First-principles data

When ScTiCo2 [Cmmm] is calculated with r2SCAN (remark: doubtful), the a-axis lattice constant is 4.304 angstrom, the length of lattice vector b is 4.306 angstrom, the lattice parameter c is 6.211 angstrom, the mass per unit volume is 6.079 g/cm³, the average nearest-neighbor distance ⟨d<sub>NN</sub>⟩ is 2.614 angstrom and the average bond length from Ti to its 8 closest atoms is 2.573 angstrom.
When monoclinic ordered Cs<sub>0.5</sub>Rb<sub>1.5</sub>TlInTe<sub>2</sub> [Pm, No. 6] is calculated with HSE06, the a-axis lattice constant is 6.599 angstrom, the length of lattice vector b is 4.811 angstrom, the lattice parameter c is 16.63 angstrom, the mass per unit volume is 4.839 g/cm³, the average nearest-neighbor distance ⟨d<sub>NN</sub>⟩ is 3.278 angstrom and the ∠(a, c) of the conventional cell is 90.14 deg.
When trigonal Ga<sub>4</sub>In<sub>2</sub>PSb<sub>5</sub> [P3m1, No. 156] ((11-20) biaxial strain, ε = -2.4%) is calculated with r2SCAN, the a-axis lattice constant is 4.302 angstrom, the lattice parameter c is 20.94 angstrom, the mass per unit volume is 5.570 g/cm³, the average nearest-neighbor distance ⟨d<sub>NN</sub>⟩ is 2.589 angstrom, the shortest Sb–neighbor distance in the first coordination shell is 2.604 angstrom and the longest Sb–neighbour distance in the first coordination sphere is 2.768 angstrom.
We ran HSE06+D3 on trigonal MoCl<sub>6</sub> [P-31m, No. 162] (external pressure of 2 GPa) and found that its a-axis lattice constant is 5.889 angstrom, its lattice parameter c is 5.406 angstrom, its mass per unit volume is 3.156 g/cm³, its average nearest-neighbor distance ⟨d<sub>NN</sub>⟩ is 2.269 angstrom, its shortest Mo–neighbor distance in the first coordination shell is 2.269 angstrom and its longest Mo–neighbour distance in the first coordination sphere is 2.269 angstrom.
When tetragonal Hf<sub>8</sub>Pd [I4/mmm, No. 139] (external pressure of 3 GPa) is calculated with r2SCAN, the a-axis lattice constant is 10.64 angstrom, the lattice parameter c is 3.258 angstrom, the mass per unit volume is 13.81 g/cm³, the average nearest-neighbor distance ⟨d<sub>NN</sub>⟩ is 2.946 angstrom and the average distance from the Hf site to its 14 nearest neighbors is 3.194 angstrom.
We ran r2SCAN on TiZnGa2 [C2/m] and found that its a-axis lattice constant is 5.557 angstrom, its length of lattice vector b is 5.558 angstrom, its lattice parameter c is 3.845 angstrom, its mass per unit volume is 7.067 g/cm³, its average nearest-neighbor distance ⟨d<sub>NN</sub>⟩ is 2.748 angstrom and its average bond length from Zn to its 12 closest atoms is 2.759 angstrom.
When tetragonal Pd<sub>4</sub>Ni [I4/mmm, No. 139] (+1% [110] uniaxial strain) is calculated with PBEsol, the a-axis lattice constant is 2.727 angstrom, the lattice parameter c is 18.60 angstrom, the mass per unit volume is 11.63 g/cm³, the average nearest-neighbor distance ⟨d<sub>NN</sub>⟩ is 2.623 angstrom, the shortest Ni–neighbor distance in the first coordination shell is 2.553 angstrom and the longest Ni–neighbour distance in the first coordination sphere is 2.727 angstrom.
When W2SnS3Se3 [Cm] (-1.6% biaxial strain in the (001) plane) is calculated with r²SCAN+D3(BJ), the a-axis lattice constant is 17.67 angstrom, the length of lattice vector b is 3.296 angstrom, the lattice parameter c is 6.676 angstrom, the mass per unit volume is 7.365 g/cm³, the average nearest-neighbor distance ⟨d<sub>NN</sub>⟩ is 2.487 angstrom and the shortest S–neighbor distance in the first coordination shell is 2.449 angstrom.
We ran r2SCAN on hexagonal YRh<sub>2</sub>Ga<sub>3</sub> [P6/mmm, No. 191] and found that its a-axis lattice constant is 5.346 angstrom, its lattice parameter c is 4.096 angstrom, its mass per unit volume is 8.254 g/cm³ and its average nearest-neighbor distance ⟨d<sub>NN</sub>⟩ is 2.651 angstrom.
When trigonal Zr<sub>3</sub>S<sub>5</sub>Te [P3m1, No. 156] is calculated with r²SCAN+D3(BJ), the a-axis lattice constant is 3.715 angstrom, the lattice parameter c is 18.08 angstrom, the mass per unit volume is 4.314 g/cm³, the average nearest-neighbor distance ⟨d<sub>NN</sub>⟩ is 2.599 angstrom, the shortest S–neighbor distance in the first coordination shell is 2.529 angstrom and the longest S–neighbour distance in the first coordination sphere is 2.578 angstrom.
When rhombohedral MoPd<sub>4</sub> [R-3m, No. 166] ((0001) biaxial strain, ε = -1.5%) is calculated with r2SCAN, the a-axis lattice constant is 2.722 angstrom, the lattice parameter c is 34.32 angstrom, the mass per unit volume is 11.80 g/cm³, the average nearest-neighbor distance ⟨d<sub>NN</sub>⟩ is 2.722 angstrom, the shortest Mo–neighbor distance in the first coordination shell is 2.722 angstrom and the longest Mo–neighbour distance in the first coordination sphere is 2.727 angstrom.
We ran r2SCAN on monoclinic Sc<sub>2</sub>InP [C2/m, No. 12] and found that its a-axis lattice constant is 6.322 angstrom, its length of lattice vector b is 3.649 angstrom, its lattice parameter c is 7.900 angstrom, its mass per unit volume is 4.457 g/cm³, its average nearest-neighbor distance ⟨d<sub>NN</sub>⟩ is 2.718 angstrom and its average bond length from P to its 6 closest atoms is 2.580 angstrom.
When orthorhombic RbKPdBr<sub>4</sub> [Pmmm, No. 47] is calculated with r2SCAN, the a-axis lattice constant is 4.408 angstrom, the length of lattice vector b is 7.438 angstrom, the lattice parameter c is 7.658 angstrom, the mass per unit volume is 3.642 g/cm³, the average nearest-neighbor distance ⟨d<sub>NN</sub>⟩ is 2.749 angstrom and the shortest Rb–neighbor distance in the first coordination shell is 3.512 angstrom.
We ran HSE06 on rhombohedral ordered In<sub>0.6</sub>Al<sub>0.4</sub>P<sub>0.4</sub>As<sub>0.6</sub> [R3m, No. 160] ((0001) biaxial strain, ε = -1%) and found that its a-axis lattice constant is 4.094 angstrom, its lattice parameter c is 51.11 angstrom, its mass per unit volume is 4.601 g/cm³, its average nearest-neighbor distance ⟨d<sub>NN</sub>⟩ is 2.492 angstrom, its shortest In–neighbor distance in the first coordination shell is 2.528 angstrom and its longest In–neighbour distance in the first coordination sphere is 2.626 angstrom.
When Ga2Te5 [I4/m] (+2.4% uniaxial strain along [001]) is calculated with r2SCAN, the a-axis lattice constant is 8.108 angstrom, the lattice parameter c is 7.085 angstrom, the mass per unit volume is 5.543 g/cm³, the average nearest-neighbor distance ⟨d<sub>NN</sub>⟩ is 2.717 angstrom, the shortest Te–neighbor distance in the first coordination shell is 2.663 angstrom and the longest Te–neighbour distance in the first coordination sphere is 3.039 angstrom. In experiments on unstrained Ga2Te5 (tetragonal, I4/m), a = 7.913, c = 6.848 Å and the density is 5.85 g/cm³.
We ran r2SCAN on 8H-carborundum [P6<sub>3</sub>mc, No. 186] (-1.5% [1-100] uniaxial strain) and found that its a-axis lattice constant is 3.047 angstrom, its lattice parameter c is 20.16 angstrom, its mass per unit volume is 3.257 g/cm³, its average nearest-neighbor distance ⟨d<sub>NN</sub>⟩ is 1.870 angstrom, its shortest Si–neighbor distance in the first coordination shell is 1.869 angstrom and its longest Si–neighbour distance in the first coordination sphere is 1.892 angstrom. In the lab, unstrained SiC (8H, P63mc) shows a = 3.079, c = 20.147 Å. In the lab, unstrained SiC (phase not stated) shows a density of 3.2 g/cm³ (fiber).